Calculated properties

crystal & symmetry & system & functional & conductivity mass with 10²¹ electrons per cm³ at 600 K [mₑ] & complexity factor with 10²¹ electrons per cm³ at 600 K & peak power factor with electrons at 600 K for 10 fs along the best axis [μW/(cm K²)] & conductivity mass with 10²¹ holes per cm³ at 600 K [mₑ] & complexity factor with 10²¹ holes per cm³ at 600 K & peak power factor with holes at 600 K for 10 fs along the best axis [μW/(cm K²)] \\
\hline
dipotassium diselenide (KSe) & P6$_3$/mmc, #194 & temperature: 600, doping: 21 & DFT-r2SCAN & 0.98 & 1.0 & 18.5 & 2.49 & 0.7 & 29.1 \\
Ba$_2$MgCl$_6$ & Fm$\bar{3}$m, #225 & temperature: 600, doping: 21 & DFT-r2SCAN & 0.63 & 1.6 & 16.2 & 3.12 & 4.6 & 65.9 \\
PbPtF$_6$ & R$\bar{3}$m, #166 & temperature: 600, doping: 21 & DFT-r2SCAN & 1.29 & 1.4 & 18.4 & 5.34 & 0.8 & 41.9 \\
palladium dichloride (PdCl$_2$) & C2/c, #15 & temperature: 600, doping: 21 & DFT-r2SCAN & 1.28 & 2.7 & 72.1 & 3.60 & 1.3 & 45.8 \\
Li$_2$CeP$_2$ & P$\bar{3}$m1, #164 & temperature: 600, doping: 21 & DFT-r2SCAN & 70.42 & 0.2 & 8.5 & 1.86 & 6.8 & 87.4 \\
NiHfS$_2$ & P3m1, #156 & temperature: 600, doping: 21 & DFT-r2SCAN & 0.98 & 6.4 & 78.1 & 0.65 & 1.2 & 15.3 \\
K$_2$HCl & P4/mmm, #123 & temperature: 600, doping: 21 & DFT-r2SCAN & 0.78 & 2.8 & 36.2 & 5.02 & 1.3 & 34.6 \\
KLi3TiSe4 & P-43m & temperature: 600, doping: 21 & DFT-r2SCAN & 3.70 & 1.1 & 23.4 & 2.76 & 1.4 & 28.1 \\